{"formula": "Sc2Mo", "sg": "I4/mmm", "case": "wavelength: 633, thickness: 10", "xc": "DFT-PBEsol", "average 400–700 nm optical absorption per particle volume for a small spherical nanoparticle in water [μm² per μm³]": 14.6, "average 700–1350 nm optical absorption per particle volume for a small spherical nanoparticle in water [μm² per μm³]": 5.5, "mean imaginary relative permittivity ε″ due to interband transitions in the 800–2500 nm range": 34.9}